DFT results

electron-impact ion-pair formation from gas-phase Mn(OH) giving Mn⁺ + OH⁻ | r²SCAN-D4//ωB97X-D3(BJ) (remark: not checked against measurements) | thermodynamic threshold energy at 0 K 9.15 eV
gas-phase ion-pair formation e⁻ + BCl3(py) → BCl3⁻ + pyridine⁺ + e⁻, py: pyridine | PBE0-D3(BJ)//ωB97X-D3(BJ) (remark: not checked against measurements) | thermodynamic threshold energy at 0 K 9.52 eV
ionizing electron–SnH2(NH2)2 collision producing SnH2(NH2) + NH2⁺ + 2e in the gas phase | B2GP-PLYP-D3(BJ)//ωB97X-D3(BJ) (remark: not checked against measurements) | thermodynamic threshold energy at 0 K 14.19 eV
electron attachment to an isolated CH3CCl3 molecule with dissociation into neutral CCl3 and the CH3⁻ anion, parent molecule: 1,1,1-trichloroethane | B2GP-PLYP-D3(BJ)//ωB97X-D3(BJ) (remark: not checked against measurements) | thermodynamic threshold energy at 0 K 3.62 eV
the gas-phase dissociative ionization e⁻ + Co(tmeda) → Co⁺ + tmeda + 2 e⁻, tmeda: tetramethylethylenediamine | B2GP-PLYP-D3(BJ)//ωB97X-D3(BJ) (remark: not checked against measurements; a ground state's spin is unsure; an electronic state is unsure) | thermodynamic threshold energy at 0 K 8.06 eV
reaction OsOF2(g) + e⁻ → OsF2⁺(g) + O(g) + 2e⁻ | ωB97M-V//ωB97X-D3(BJ) (remark: not checked against measurements) | thermodynamic threshold energy at 0 K 15.46 eV
the gas-phase dissociative ionization e⁻ + SiEt(OMe) → Si(OMe)⁺ + C2H5 + 2 e⁻ | r²SCAN-D4//ωB97X-D3(BJ) (remark: not checked against measurements) | thermodynamic threshold energy at 0 K 9.07 eV
gas-phase ion-pair formation e⁻ + HNEtMe → C2H5⁻ + NHMe⁺ (rearranged) + e⁻, parent molecule: ethylmethylamine | CCSD(T)//ωB97X-D3(BJ) (remark: not checked against measurements) | thermodynamic threshold energy at 0 K 9.63 eV
ionizing collision of an electron with a free CoCl2 molecule producing CoCl + Cl⁺ + 2e | B2GP-PLYP-D3(BJ)//ωB97X-D3(BJ) (remark: not checked against measurements; spin-contaminated; an electronic state is unsure) | thermodynamic threshold energy at 0 K 17.48 eV
reaction TeO2(OH)2(g) + e⁻ → TeO(OH)2⁺(g) + O(g) + 2e⁻ | r²SCAN-D4//ωB97X-D3(BJ) (remark: not checked against measurements) | thermodynamic threshold energy at 0 K 12.15 eV
gas-phase dissociative ionization e⁻ + Ge2H4 → GeH2⁺ (as loosely held pieces) + GeH2 + 2 e⁻, parent molecule: digermene | r²SCAN-D4//ωB97X-D3(BJ) (remark: not checked against measurements) | thermodynamic threshold energy at 0 K 11.02 eV
gas-phase dissociative ionization e⁻ + CuCl(SMe2) → Cu(SMe2) + Cl⁺ + 2 e⁻ | PBE0-D3(BJ)//ωB97X-D3(BJ) (remark: not checked against measurements) | thermodynamic threshold energy at 0 K 17.87 eV